DFT results

Task: estimate the MACE-MPA-0 (machine-learned potential) result for the (11-20) surface of Ga3AsSb2 (P3m1) (6.3 Å film).
Answer: surface energy 0.43 J/m²

Q: What does PW91 give for a phosphorus-for-selenium substitution in MgZn$_{2}$S$_{2}$Se (P3m1) ((0001) biaxial strain ε$_{∥}$ = +1.5% (ordered-cell indexing), 1 of 4 sublattice sites) (remark: doubtful: it includes the strain energy of another functional's geometry)?
A: The substitution energy is 1.98 eV.

Task: estimate the GGA-PBE result for the hcp copper (10$\bar{1}$0) surface (6.6 Å slab).
Answer: density of states within about 0.2 eV of the Fermi level 0.341 states/eV per atom

Task: estimate the PBE+D3(BJ) result for an antimony-for-tellurium substitution in Ga$_{2}$TeSe (P$\bar{6}$m2) (1/8 substitution) (remark: doubtful).
Answer: net spin moment of the cell 0.299 μB and largest spin moment on one atom 0.017 μB

Q: What does r²SCAN give for MgScB$_{4}$ (Immm)?
A: The density of states within about 0.4 eV of the Fermi level is 0.174 states/eV per atom.

Task: estimate the GGA-PBE result for the Li$_{3}$Ga$_{2}$AlO$_{6}$ (010) surface (C2/m) (13.0 Å slab).
Answer: electron affinity 2.93 eV

Task: estimate the r²SCAN result for Al$_{5}$In$_{3}$P$_{4}$As$_{2}$Sb$_{2}$ (Cm).
Answer: mean electron mass 0.17 electron masses

Task: estimate the GGA-PBEsol result for WGeSi (C2/m).
Answer: lattice constant a 8.636 Å, lattice constant b 3.256 Å, lattice constant c 6.530 Å, density 11.11 g/cm³, mean distance to the nearest neighbour 2.612 Å and β of the conventional cell 112.2 °